Formula & Symmetry & System & Method & Remark & Result \\
\hline
YSc$_{4}$InN$_{6}$ & P3m1 & neutral V$_{\mathrm{N}}$ defect (site 6 of 6), supercell size: 36 atoms & HSE06 & - & computed widest gap in the density of states around E$_{F}$ 0.788 eV; computed energy of the lowest unoccupied state relative to the highest occupied state 0.000 eV \\
CaAu$_{4}$Al$_{8}$Si & P4mm & Pt$_{\mathrm{Au}}$ defect (site 4 of 4), 1 in every 8 substituted & r2SCAN-L & doubtful: it includes the strain energy of another functional's geometry & ΔE$_{sub}$ -1.3 eV \\
Nb$_{2}$VSi$_{2}$ & P4/mbm & (100) surface plane, 13.0 Å thick film & BEEF-vdW & doubtful: it includes the strain energy of another functional's geometry & surface formation energy 2.7 J/m² \\
MgLa$_{3}$In$_{12}$ & P4/mmm & Ba$_{\mathrm{La}}$ defect (site 1 of 2), 1 in every 6 substituted & r2SCAN & - & density of states within about 0.4 eV of the Fermi energy 0.417 states/eV per atom \\